With MEAM (force field), we obtain for the (110) surface plane of Pt2Co (space group I41/amd) (film thickness 6.7 Å) a surface energy σ of 2.3 J m⁻².
Calculations on the (100) surface plane of ZnRh3Hf4 (space group I4/mmm) (film thickness 11.6 Å) with r2SCAN+SOC (remark: doubtful: it includes the strain energy of another functional's geometry) yield a surface energy σ of 1.6 J m⁻².
With HSE, we obtain for the (100) surface plane of TlHgCl (space group P4/nmm) (film thickness 4.4 Å) (remark: doubtful: it includes the strain energy of another functional's geometry) a surface energy σ of 0.1 J m⁻².
With vdW-DF-C09, we obtain for the (110) surface plane of Sn2Au2CuAg (space group Cmme) (film thickness 5.3 Å) (remark: doubtful: it includes the strain energy of another functional's geometry) a surface energy σ of 1.0 J m⁻².
Calculations on the (11-20) surface of SrAgP (space group P63/mmc) (8.7 Å film) with HISS (remark: doubtful: it includes the strain energy of another functional's geometry) yield a surface energy σ of 0.9 J m⁻².
Calculations on the (101) surface plane of ZnRh5W4 (space group P4/mmm) (film thickness 5.4 Å) with AM05 (remark: doubtful: it includes the strain energy of another functional's geometry) yield a surface energy σ of 3.3 J m⁻².
Calculations on the (110) surface of FeSi2 (space group P4/mmm) (11.4 Å film) with DFT-LDA (remark: doubtful: it includes the strain energy of another functional's geometry) yield a surface energy σ of 2.1 J m⁻².
Calculations on the (110) surface plane of AlAu6Pd2 (space group C2/m) (film thickness 11.6 Å) with r²SCAN yield a surface energy σ of 1.2 J m⁻².